Computed values

the reaction CH3CHCH* → CH3CCH* + H* on Rh(100) by rev-vdW-DF2 -> d_TS(C-H), breaking bond 1.47 angstrom, rigid-slab imaginary frequency at the first-order saddle point, given as a positive number 627 cm^-1, net QTAIM charge on the adsorbate in the transition state -0.26 e, change in forward activation energy on including zero-point energy -0.08 eV
antiferrodistortive strontium titanium trioxide, substitutional cadmium on the titanium site, charge -2, atom: Ti with 6 O at 1.80 to 2.01 Å, 3.9 Å from the defect by PBEsol ΔSCF on r2SCAN geometries (remark: such values missed their lab check, which had only other elements) -> Ti 2p XPS chemical shift relative to the defect-free host -0.20 eV
Si vacancy (V_Si) near the SiO2/4H-SiC(1-100) interface, 4-fold C-coordinated site in 4H-SiC, 3.7 Å away from interface 1 by HSE06 (remark: one site in one model; a metastable level; the defect moves or rebonds away from this site; this method missed its lab check) -> E_t − E_v (+1/-1), 4H-SiC 2.03 eV
Ru-doped Σ7 (321)[-111] symmetric tilt grain boundary of fcc Cu, replacing Cu, 1.05 solute atoms per nm² by r2SCAN + Landauer transport (remark: this method missed its lab check on pure metals' clean boundaries; what a magnetic solute adds depends strongly on the functional; the functionals differ on the solute's moment; may not be converged) -> spin-up channel area-specific resistance 0.539 fΩ m², spin-down areal resistance 0.755 fΩ m²
MnCl2(10-14), top Mn atom (originally bonded to 5 Cl) carrying 2 NMe3, 1.58 nm² cell by r2SCAN+rVV10 (remark: a state may be metastable) -> QTAIM charge of the Mn atom 1.42 e, total Bader charge on the ligands 0.16 e, distance the Mn atom is displaced outwards 1.52 angstrom, shortest surface bond of the Mn atom 2.48 angstrom, number of bonds still linking the Mn atom to the surface 3
third transition state in the aqueous cleavage of the Si-O bond of SiF3-OHf(OH)3 (a cluster model of a silicate of Hf) by F⁻, 3 further explicit waters, etchant at 1 mol/L, associative path; at this point: Si-O forms and H transfer by B3LYP-D4/C-PCM -> silicon–oxygen separation along the bond to the leaving group 1.706 angstrom, imaginary frequency magnitude 86 cm^-1, internuclear distance of the nascent Si–O bond 2.961 angstrom, angle of the bond being formed to the leaving-group bond 73 deg
H interstitial in amorphous In-Ga-Zn-O (In:Ga:Zn = 3:1:1), E_F at CBM, ½H2 as reference state, 168-atom structure no. 4 by HSE06 (relaxed in HSE06) (remark: a learned potential made the glass; not checked against measurements; includes a lasting rearrangement of the glass) -> ΔE_f of OH adjacent to two trapped electrons at its lowest-energy site (q = -1) 0.35 eV
additional niobium atom in the amorphous Pd80Si20 matrix, seeded in the largest open-volume sites and relaxed, site-averaged by PBEsol on r2SCAN geometries (remark: the same calculation in r2SCAN missed its lab check; a learned potential made the glass; other atoms move most in some hops; single hops understate the barrier to diffusion) -> energy barrier of the most facile single hop 1.05 eV
reaction Al(N(CH3)2)2Cl* → Al(N(CH3)2)2* + Cl* on Al/Cu-terminated θ-CuAl2(101) by harmonic transition-state theory on r2SCAN+rVV10//rev-vdW-DF2 (remark: the same calculation in rev-vdW-DF2 missed its lab check on barriers) -> log10 k_f(200 °C) in s⁻¹ 6.9, log10 k_f(300 °C) in s⁻¹ 8.2, log10 k_f(400 °C) in s⁻¹ 9.1, log10 of the reverse rate coefficient in s⁻¹ per surface site at 300 °C, for unit coverages of the reacting species 11.4, log10 γ at 300 °C, γ = reaction probability per gas-surface collision 0.0
elemental silicon, pair made of bismuth on a lattice site and tellurium on a lattice site, M_tot = 0 μ_B at q = +3, M_tot = 1 μ_B at q = +2 by HSE06 + one-dimensional multiphonon theory (remark: one charge is never the lowest (negative U); the pair isn't bound at some charges; such values missed their lab check badly, and real capture can be far faster) -> hole capture cross-section σ_p at 300 K via direct multiphonon emission, defect charge q = +2 before capture 6.8e-18 cm², hole capture cross-section σ_p at 150 K via direct multiphonon emission, defect charge q = +2 before capture 1.4e-18 cm², hole capture cross-section σ_p at 450 K via direct multiphonon emission, defect charge q = +2 before capture 1.3e-17 cm², hole capture coefficient C_p at 300 K by direct multiphonon capture, initial charge state +2 1e-10 cm³/s, activation energy of the hole capture cross section near 300 K for charge state +2 0.05 eV
Q³ α-cristobalite SiO2(101) surface (4.9 SiOH nm⁻²), band of the symmetric Ga-O stretch of OH bonded to Ga (mixed with the Ga-O stretch of O bonded to Ga and Si; one mode per cell) at the reacting site before the step Ga-O-H* + HfCl4 → Ga-O-HfCl3* + HCl (earlier: GaMe3 binds at O-H and loses Me as CH4, then H2O replaces the grafted group's Me with OH, releasing CH4 (twice)), A_cell = 1.6 nm² by r2SCAN+rVV10 (remark: not checked against measurements; less sure, as it couples to atoms that were held) -> per-cell infrared absorption intensity for light polarized normal to the surface 5.4 km/mol
adsorbed SiH4 on tetragonal WSi2(112) (Si termination, 8.0 Cl/nm² preadsorbed), lateral cell area: 1.24 nm² by RPBE//rev-vdW-DF2 (remark: the same calculation in rev-vdW-DF2 missed its lab check on clean surfaces; the surface itself rearranges; the layer rearranges into a lower form than its reference; may include a further rebuilding of the surface) -> adsorption energy E_ads (negative = bound) 0.23 eV, shift in adsorption energy vs. the clean surface (positive if weaker) 0.12 eV
bilayer of MoSSe (Se-Mo-S from the bottom) on MoSSe (S-Mo-Se from the bottom) with its upper layer shifted 1/6 of the cell's long diagonal from AbA AbA stacking, under a vertical pressure of 8 GPa, sites lettered from the bottom, anions in capitals, AbA BcB is at 1/3 by r2SCAN+rVV10 (remark: not checked against measurements) -> stacking energy (enthalpy) relative to AbA BcB 179.19 meV per unit cell, distance from the top atomic plane of the lower layer to the bottom atomic plane of the upper layer 3.061 angstrom, electrostatic potential difference (vacuum above minus vacuum below) -21.9 mV
α-aluminum(III) oxide (#167), substitutional tantalum on the aluminum site, charge -3, spin 1/2, about C1 symmetry, nucleus: O with 3 Al at 1.80 to 2.10 Å and 1 Ta at 2.15 Å, 2.15 Å from the atom with the most spin by HSE06 (remark: this charge is never the stable one) -> net p-electron spin within the atom's projector augmented-wave sphere 0.024 electrons
rutile GeO2 (P42/mnm) doped with Sb on 4.17% of the Ge sites (1.5×10²¹ cm⁻³), periodic neutral impurities, r2SCAN lattice of the undoped host, spin-orbit coupling neglected by r2SCAN (remark: the same calculation in HSE06 missed its lab check) -> optical effective mass of electrons m*_opt 0.481 m_e, ħω_p 2.07 eV
SiH3Cl* → SiH2Cl* + H* on NbSi2(10-12), Si-terminated, 3.9 N(CH3)2 nm⁻² precoverage, lateral cell area: 1.53 nm² by harmonic transition-state theory on r2SCAN+rVV10//rev-vdW-DF2 (remark: the same calculation in rev-vdW-DF2 missed its lab check on clean surfaces' barriers; the layer rearranges into a higher form than its reference, and a lower one may exist) -> log10 of the reverse rate coefficient in s⁻¹ per surface site at 300 °C, for unit coverages of the reacting species 3.4